Simulation summary

Compound; Symmetry; System; Theory; Remark; Result
ScGe2SbS5; P3m1; -; rev-vdW-DF2; -; hole eff. mass (directional harmonic avg.) 1.277 mₑ
PbHgS2; P3m1; -; PBE+U; -; hole eff. mass (directional harmonic avg.) 0.719 mₑ
MgCdSn2O6; Cm; -; GGA-PBE; doubtful; hole eff. mass (directional harmonic avg.) 4.779 mₑ
CaCdS2O8; Amm2; +2.4% uniaxial strain along [100], other dimensions held; GGA-PBEsol; doubtful; hole eff. mass (directional harmonic avg.) 3.443 mₑ
SnGe3Si2N8; Imm2; +1% biaxial strain in the (001) plane; GGA-PBE; doubtful; hole eff. mass (directional harmonic avg.) 0.972 mₑ
HfZrS4; P-3m1; -2.4% uniaxial strain along [1-100]; GLLB-SC; -; hole eff. mass (directional harmonic avg.) 0.663 mₑ
Sn3PtS7Se; R3m; -0.5% uniaxial strain along [0001]; PW91; -; hole eff. mass (directional harmonic avg.) 0.911 mₑ
Cs4Au6S5; P31m; +3% biaxial strain in the (0001) plane; GGA-PBEsol; -; "hole eff. mass (directional harmonic avg.) 2.335 mₑ; energy difference ΔE with respect to the unstrained lattice 3.087 meV atom⁻¹; mean in-plane stress (negative in compression) 0.520 GPa"